Simulation summary

Sb2O3 (Pccn), (100) facet; r2SCAN+rVV10; surface energy 0.27 J/m2
CuFe2InSe4 (I-42m), (111) surface; r²SCAN; surface energy 0.42 J/m2
Ta8MoGa2Sn (P42/mmc), (210) surface; r²SCAN; surface energy 2.29 J/m2
W2YO6 (Pmc21), (011) facet; r²SCAN; surface energy 1.23 J/m2